Simulation summary

We ran r²SCAN on substitutional cerium on the tantalum site (site 1 of 2) in triclinic BiO$_4$Ta (1 of 4 replaced) and found that its substitution energy is 1.6 eV. We ran BEEF-vdW on PtAuMgAg in P2/m (remark: doubtful: it includes the strain energy of another functional's geometry) and found that its energy of mixing from PtAuAg2 and PtAuMg2 in the R-3m structure is -45.10 meV/atom. When a neutral tin vacancy in GeO$_8$Si$_2$Sn in P$\bar{4}$ (48-atom cell, μ$_i$ = μ$_i$(pure element)) is calculated with PET-OMat-S (machine-learned potential), the defect formation energy is 9.1 eV. We ran r²SCAN-L on a (100) film of Al$_2$TiV (~8 Å thick ({110} of the parent tetragonal lattice)) and found that its density of states within about 0.2 eV of the Fermi level is 0.696 states/eV per atom. When substitutional germanium on the silicon site in AlSc$_2$Si$_2$ in C2/m (1 of 12 replaced) is calculated with r²SCAN, the density of states within about 0.4 eV of the Fermi level is 0.443 states/eV per atom. When a (001)-oriented InLiO$_6$Si$_2$ clinopyroxene surface (7.6 Å thick film) is calculated with mBEEF, the ionization energy is 6.4 eV. We ran r²SCAN+D3(BJ) on a neutral oxygen vacancy (site 3 of 4) in CuI$_2$O$_6$ in P2$_1$/m (supercell of 36 atoms) and found that its mean outward shift of the defect site's first shell of neighbours is -0.176 Å and its largest shift of a host atom is 0.339 Å. When a (100)-oriented CuGaSi$_2$Sr surface in I$\bar{4}$m2 (6.4 Å thick film) is calculated with r²SCAN, the surface energy is 0.8 J/m2.